## PPt₅Zn in P4/mmm, No. 123
r²SCAN results
formation energy: -0.47 eV/atom

## O₄PPaSm₂ in R3̄m, No. 166
r²SCAN results
formation energy: -3.42 eV/atom

## Al₉ErNi₃ in R32, No. 155
r²SCAN results
formation energy: -0.56 eV/atom

## BCo₂Nb in Cmcm, No. 63
r²SCAN results
formation energy: -0.38 eV/atom

## TmAl3S6 in I422
r²SCAN results
formation energy: -1.46 eV/atom

## AcGa₂Ru in Cmcm, No. 63
r²SCAN results
formation energy: -0.51 eV/atom

## elpasolite Cl₆Cs₂NaTb
r²SCAN results
formation energy: -2.47 eV/atom

## RbPbBr3 in Pnma
r2SCAN+rVV10 results
formation energy: -1.46 eV/atom

## CsS₂Sm in R3̄m, No. 166
r2SCAN+rVV10 results
formation energy: -2.15 eV/atom

## Cl₇Cs₃SnSr in I4mm, No. 107
r2SCAN+rVV10 results
formation energy: -2.21 eV/atom

## AlF₆LiSr in P3̄1c, No. 163
r2SCAN+rVV10 results
formation energy: -3.90 eV/atom

## CsPt₅Tl₂W in P4/mmm, No. 123
r2SCAN+rVV10 results
formation energy: -0.25 eV/atom

## Cu₄Ge₄La₃ in Immm, No. 71
r²SCAN results
formation energy: -0.64 eV/atom

## Au₂CoZr₂ in I4/mmm, No. 139
LDA results
formation energy: -0.46 eV/atom

## ScGeAsO6 in P312
r²SCAN results
formation energy: -2.23 eV/atom

## Br₅C₂La₄ in Immm, No. 71
r2SCAN+rVV10 results
formation energy: -1.70 eV/atom

## LaPtP in I41md
r2SCAN+rVV10 results
formation energy: -1.54 eV/atom

## CrO₅V in C2, No. 5
r2SCAN+U results
formation energy: -1.99 eV/atom

## Ag₂CdI₄ in I4̄, No. 82
r2SCAN+rVV10 results
formation energy: -0.44 eV/atom

## AlMoO₇V in P1̄, No. 2
r²SCAN results
formation energy: -2.55 eV/atom

## double perovskite Ba₂InO₆Sb
r2SCAN+rVV10 results
formation energy: -2.50 eV/atom

## BaH₂O₂ in P3̄m1, No. 164
r²SCAN results
formation energy: -1.89 eV/atom
measured: BaH2O2 (phase not stated): formation enthalpy = -946.4 kJ/mol (298 K)

## ScWReO8 in P3m1
rev-vdW-DF2 results
formation energy: -2.37 eV/atom

## AcCuSi in P6₃/mmc, No. 194
PBEsol results
formation energy: -0.54 eV/atom